{"compound": "SnSi4C5", "space_group": "Cm, no. 8", "method": "r²SCAN", "electron effective mass [electron masses]": 0.29}